Calculated properties

We ran r²SCAN+rVV10//rev-vdW-DF2 on zinc-assisted abstraction IrF₆* + Zn* → IrF₅* + ZnF* on Ir(111) precovered with 15.5 Zn per nm² (surface cell area 1.03 nm²) (remark: the same calculation in rev-vdW-DF2 missed its lab check on clean surfaces' barriers; the path may rise further; a lower minimum lies just before the saddle; only an estimate, as no saddle converged; further bonds break past the saddle; the top lies below the separated reactants or products) and found that its activation barrier from the separately adsorbed reactants is -0.13 eV.
When the reaction RhCp(CO)2* + O* → Rh(CO)2* + cyclo[CH(O)CHCHCHCH]* on Rh(211) is calculated with r²SCAN+rVV10//rev-vdW-DF2 (remark: the same calculation in rev-vdW-DF2 missed its lab check; a bond is so stretched that an adsorbate may be little more than its pieces; the barrier may be far too high, as the path may not begin at the reactant's lowest pose; the slab's lower magnetic state isn't used), the activation barrier from the separately adsorbed reactants is 1.96 eV.